First-principles data

GaSe, free-standing 2D crystal, 180°-twisted bilayer, Se-on-Se stacking by PBE+D3(BJ) => unit-cell edge length a 3.773 Å, average nearest-neighbor distance ⟨d_NN⟩ 2.468 Å, thickness between the outermost atoms 13.45 Å, centre-to-centre interlayer spacing 8.610 Å
NbS2, free-standing 2D crystal, bilayer, parallel stacking, S over S by rVV10 => unit-cell edge length a 3.411 Å, average nearest-neighbor distance ⟨d_NN⟩ 2.504 Å, thickness between the outermost atoms 9.523 Å, centre-to-centre interlayer spacing 6.426 Å
ordered Ga0.5Al0.5P (space group No. 26) by DFT-LDA => unit-cell edge length a 3.824 Å, b-axis length 6.616 Å, length of lattice vector c 6.294 Å, density ρ 3.309 g/cm3, average nearest-neighbor distance ⟨d_NN⟩ 2.341 Å, mean Ga–neighbor distance (4 nearest neighbors) 2.342 Å
SnTe2, free-standing 2D crystal by PBE+D3(BJ) => unit-cell edge length a 4.055 Å, average nearest-neighbor distance ⟨d_NN⟩ 2.953 Å, thickness between the outermost atoms 3.599 Å